Simulation summary

| formula | functional | remark | alloy formation energy referenced to the Fm-3m phases of palladium and copper [meV/atom] |
|---|---|---|---|
| L10 CuPd | GGA-PBEsol | doubtful: the cell and its end members may not have kept one structure | -113.4 |